Formula	Symmetry	System	Theory	Result
VMnCoSi	F4̄3m, No. 216	(110) surface, 5.9 Å thick layer	vdW-DF	near-Fermi-level density of states (DOS, window half-width ≈ 0.2 eV) 0.836 states/eV per atom; spin polarisation in the vicinity of the Fermi level -8.47 %; highest spin magnetic moment among all atomic sites 0.770 μ_B
TaPd	P4/nmm, No. 129	Pt incorporated on the Pd sublattice, 1/16 substitution	r2SCAN+rVV10	ΔE_sub -0.7 eV